{"compound": "α′-Ga₂S₃", "space_group": "Cc", "expt.": "band gap 2.8 eV", "method": "DD-r2SCANH with spin-orbit coupling", "theoretical energy gap [eV]": 3.51}
{"compound": "orthorhombic AgMgGaSe₃ (silver magnesium gallium selenide)", "space_group": "C222₁", "method": "HSE06", "theoretical energy gap [eV]": 1.99}